DFT results

We ran DFT (PBE) on Sc2InN3 in Immm (at 4 GPa) and found that its distance from scandium to the furthest atom in its first coordination sphere is 2.280 Å and its volumetric change is -2.055 %.
When CsKTeCl6 in F-43m is calculated with DFT (PBEsol), the average ε∞ is 3.168, the mean long-wavelength refractive index is 1.780 and the Δn (ne − no) is 0.000.
We ran r2SCAN meta-GGA on NbRuCoAl in P4mm and found that its electronic DOS in a window of about ±0.2 eV centered on the Fermi energy is 0.667 states/eV per atom and its Fermi velocity averaged over the Fermi surface is 3.052 10⁵ m/s.
When Cd6SSe2Te3 in Cm is calculated with PET-OMAD-S (machine-learned potential), the lowest zone-centre optic mode frequency (negative when imaginary) is 26.37 1/cm.
When SrCaTa2O6 in I-42m (biaxial ε∥ = -1.5%, (110) plane) is calculated with DFT (PBEsol), the electronic DOS in a window of about ±0.2 eV centered on the Fermi energy is 0.255 states/eV per atom, the total energy per atom referenced to zero strain is 8.574 meV per atom and the average in-plane stress (tensile positive) is -7.532 GPa.
When GeS2 (germanium disulphide) in Pa-3 is calculated with PET-MAD-S 1.6 (machine-learned potential), the lowest zone-centre optic mode frequency (negative when imaginary) is 33.10 1/cm.
We ran PW91 on HfW2TiSi4 in Pmm2 (under 10 GPa pressure) and found that its computed bandgap is 0.0 eV.
When Sn2GeSi5 in Cm (-1% axial strain in the [100] direction) is calculated with MACE-MPA-0 (machine-learned potential), the total energy per atom referenced to zero strain is 0.679 meV per atom and the applied uniaxial stress (σ > 0 for tension) is -0.895 GPa.
We ran MACE-MPA-0 (machine-learned potential) on CoPdGe in P3m1 (remark: without LO-TO splitting) and found that its highest phonon wavenumber at q = 0 (without LO–TO splitting) is 212 1/cm.
When GeSi11 in Cm is calculated with HSE06@PBE, the computed Eg (direct) is 1.652 eV.
We ran DFT (PBE) on TaNbSe5 in Pmm2 (remark: doubtful: it relaxed to a cell whose proportions differ from the given one's by over 8%) and found that its hole eff. mass (directional harmonic avg.) is 0.672 m0.
We ran PBE+D3(BJ) on LuLiH2F2 in R3m (remark: doubtful) and found that its hole eff. mass (directional harmonic avg.) is 2.132 m0.
When YScN2 in P4/mmm (strained +3.6% in shear between [001] and [110]) is calculated with PBE0, the computed Eg (direct) is 1.621 eV.
We ran r2SCAN meta-GGA on Al3P2As in P-3m1 and found that its enthalpy of formation is -0.3 eV/atom.
We ran PBE0 on W2SeTe3 in P3m1 and found that its computed Eg (direct) is 2.081 eV.
When K10N3I in P-6m2 (+3.6% uniaxial strain along [0001]) is calculated with revPBE, the volume is 41 A^3/atom.